Computed values

compound; space group; system; method; result
half-Heusler PtTiGe; F4̄3m; Li_Pt center, 1 in every 8 substituted; r2SCAN; "cell parameter a 5.927 Å; ⟨d_NN⟩ (dopant site, 8-fold coordination) 2.509 Å; per-atom volume change ΔV/V_0 -0.995 %"
Ca6GaAl; I4/mmm; -; r2SCAN; "cell parameter a 5.316 Å; lattice constant c 19.10 Å; mass density 2.074 g/cc; average nearest-neighbor distance ⟨d_NN⟩ 3.340 Å; shortest interatomic contact 3.200 Å"
La-Y-Bi compound LaYBi; P4/nmm; -; r2SCAN; "cell parameter a 4.677 Å; lattice constant c 8.990 Å; mass density 7.376 g/cc; average nearest-neighbor distance ⟨d_NN⟩ 3.351 Å; mean Bi–neighbor distance (9 nearest neighbors) 3.379 Å"
ScTi2PtN; I4/mcm; -; r2SCAN; "cell parameter a 5.729 Å; lattice constant c 8.799 Å"
BaH5O3Br; P4/nmm; Te substituting for Br, 1 in 4; r2SCAN+D3(BJ); "cell parameter a 4.594 Å; lattice constant c 11.76 Å; ⟨d_NN⟩ (dopant site, 18-fold coordination) 3.695 Å; per-atom volume change ΔV/V_0 2.475 %"
Y-Zn-Al compound YZn₂Al₂; I4/mmm; -; r2SCAN; "cell parameter a 4.079 Å; lattice constant c 10.91 Å"
Zr-Ta-Ir compound ZrTaIr₂; P4/mmm; -; r2SCAN; "cell parameter a 2.991 Å; lattice constant c 7.523 Å"
K2NaMnCl6; I4/m; Cs substituting for K, 1 in 6; r2SCAN; "cell parameter a 6.952 Å; lattice constant c 10.72 Å; ⟨d_NN⟩ (dopant site, 8-fold coordination) 3.458 Å; per-atom volume change ΔV/V_0 2.033 %"